Compound & Space group & Method & Remark & Result \\
\hline
ScAgLa$_{2}$Se$_{5}$ & Cmc2$_{1}$ & r2SCAN + SOC & - & SOC-corrected r2SCAN band gap 0.38 eV \\
FeCoSr$_{4}$O$_{8}$ & Cmmm & r2SCAN+U shifted to the HSE06 gap & - & theoretical E$_{onset}$ − E$_{g}$ 0.12 eV; threshold energy for direct absorption of 10 per micrometer 1.57 eV; direct contribution to the absorption coefficient at 589 nm 27 per μm; ideal solar conversion efficiency of a 0.5 micron thick PV cell without phonon-assisted absorption 29.7 % \\
ZrLiKSe$_{3}$ & P2$_{1}$/m & r2SCAN+rVV10 & - & average Bader volume of K 21.5 Å³; average Bader volume of Li 3.4 Å³; average Bader volume of Zr 13.6 Å³; average Bader volume of Se 37.5 Å³ \\
OsPrBa$_{2}$O$_{6}$ & Fm$\bar{3}$m & r2SCAN shifted to the HSE06 gap & 4f levels left out & refractive index n (λ → ∞) 2.21; ion-clamped dielectric constant 4.89; refractive index at 589 nm 2.37; threshold energy for direct absorption of 1 per micrometer 2.79 eV; theoretical E$_{onset}$ − E$_{g}$ 0.91 eV; threshold energy for direct absorption of 10 per micrometer 2.88 eV \\